{"formula": "α-cristobalite SiO2(101) at a single-silanol coverage of 4.9 groups/nm²", "case": "etch step (*O)2GeF2 + H2O(g) → (*O)GeF2(OH) + *OH (H2O breaking the Ge-O back bond; once the site has reacted with 1 HF; Ge in place of the reacting Si atom), in-plane cell area of 1.63 nm²", "xc": "r2SCAN+rVV10", "remark": "charges from the smooth valence density", "sum of the Bader charges of the atoms from the gas phase at the TS [e]": 0.07, "total QTAIM charge of the gas-derived atoms with the reaction products adsorbed [e]": 0.11}
{"formula": "dissociative attachment process e + ReO3F → F⁻ + ReO3 in the gas phase", "xc": "PBE0-D3(BJ)//ωB97X-D3(BJ)", "remark": "not checked against measurements", "thermochemical reaction threshold ΔE(0 K) [eV]": 2.16}
{"formula": "gaseous VCl3(SH)", "case": "name: trichloro(sulfanyl)vanadium", "xc": "CCSD(T)//ωB97X-D3(BJ)", "remark": "not checked against measurements; a large triples correction", "vertical IE [eV]": 8.80, "ionization energy (adiabatic) [eV]": 8.73, "vertical EA [eV]": 3.00, "EA (adiabatic) [eV]": 3.46, "anion VDE [eV]": 3.82}
{"formula": "gaseous GaMe3(NHMe2)", "case": "name: (dimethylamine)trimethylgallium", "xc": "ωB97M-V without VV10//ωB97X-D3(BJ)", "electric dipole moment [D]": 4.30}